CuAl2-type AgIn₂; r2SCAN; average DOS within approximately ±0.2 eV of the Fermi level 0.381 states/eV per atom
Ni₅Pb in Cmmm, no. 65, fixed Ni₅Ge cell; rev-vdW-DF2; average DOS within approximately ±0.2 eV of the Fermi level 1.213 states/eV per atom
SnGe₂ in P3̄m1, no. 164, (0001) biaxial strain, ε = +1%; HSE12; average DOS within approximately ±0.2 eV of the Fermi level 0.025 states/eV per atom; E_strain 2.379 meV per atom; ⟨σ∥⟩ (tension positive) 1.376 GPa
LaNi₂Ge₂ in I4/mmm, no. 139; HISS+SOC; average DOS within approximately ±0.2 eV of the Fermi level 0.520 states/eV per atom
Ca₂CdNSb in P4/mmm, no. 123, fixed Ca₂ZnNSb cell; optB86b-vdW; average DOS within approximately ±0.2 eV of the Fermi level 0.058 states/eV per atom
TaNbVW in F-43m; PBEsol; average DOS within approximately ±0.2 eV of the Fermi level 1.170 states/eV per atom; Fermi-surface average of vF 5.206 10⁵ m/s; modulus of rigidity (Hill average) 61.15 GPa; VRH-averaged elastic modulus E 168.1 GPa; elastic modulus C11 331.3 GPa; elastic modulus C12 169.2 GPa
MgScInSi in Pmmm, no. 47, fixed MgScInAl cell; r2SCAN; average DOS within approximately ±0.2 eV of the Fermi level 0.445 states/eV per atom; Fermi-surface average of vF 6.351 10⁵ m/s; orientationally averaged unscreened plasma frequency 5.779 eV; directionally averaged resistivity–mean free path product 11.69 10⁻¹⁶ Ω m²
titanium diselenide (TiSe₂) in P6₃mc, no. 186, (0001) biaxial strain, ε = -1.6%; rVV10; average DOS within approximately ±0.2 eV of the Fermi level 0.352 states/eV per atom; E_strain 4.677 meV per atom; ⟨σ∥⟩ (tension positive) -1.894 GPa
CaLa2Cu in P4/mmm; HSE06; average DOS within approximately ±0.2 eV of the Fermi level 0.677 states/eV per atom
MgPd₂Al in Fm3̄m, no. 225; r2SCAN; average DOS within approximately ±0.2 eV of the Fermi level 0.357 states/eV per atom; Fermi-surface average of vF 9.772 10⁵ m/s; orientationally averaged unscreened plasma frequency 8.218 eV; directionally averaged resistivity–mean free path product 7.749 10⁻¹⁶ Ω m²
Zr₂NbAg in P4/mmm, no. 123; SCAN; average DOS within approximately ±0.2 eV of the Fermi level 1.000 states/eV per atom; Fermi-surface average of vF 3.580 10⁵ m/s
SrAl in P6₃/mmc, no. 194; r2SCAN (remark: doubtful); average DOS within approximately ±0.2 eV of the Fermi level 0.420 states/eV per atom